Simulation summary

When Pt8Sr3Ge [R3m] is calculated with r2SCAN, the N(EF) is 0.56 per eV per atom.
When Mg8Pt2Sn [C2/m] is calculated with r2SCAN, the reflectance at a wavelength of 450 nm is 65 %, the reflectance at a wavelength of 550 nm is 69 %, the reflectance at a wavelength of 633 nm is 67 % and the reflectance at a wavelength of 650 nm is 67 %.
When Sr2RhAu [P21/m] is calculated with r2SCAN, the D(EF) with spin-orbit interaction is 0.29 per eV per atom.
We ran r2SCAN on Nb6InS8 [P-3] and found that its CIELAB lightness is 73, its a* coordinate in CIELAB color space is -5, its b* is 4 and its CIELAB chroma is 7.
We ran HSE06 on BiCaNaF6 [P3] and found that its theoretical energy band gap is 6.5 eV.
We ran r2SCAN on Rh4Hf3Y [R-3m] and found that its interband contribution to ε2 at 0.5 eV is 67, its interband contribution to ε2 at 0.75 eV is 65, its interband contribution to ε2 at 1 eV is 39, its interband contribution to ε2 at 1.25 eV is 27, its interband contribution to ε2 at 1.5 eV is 23 and its interband contribution to ε2 at 2 eV is 16.
When Sb2Te2Se [R3m] is calculated with r2SCAN+rVV10, the Pugh ratio (K/G) is 1.62, the P-wave velocity VP is 3.12 km/s, the shear-wave speed cs is 1.82 km/s, the mean sound velocity vm is 2.01 km/s, the Debye temperature TD is 191 K and the κL,min is 0.38 W/(m K).
When AlCuPd3 [Cmcm] is calculated with r2SCAN, the V/N is 14 Å3/atom.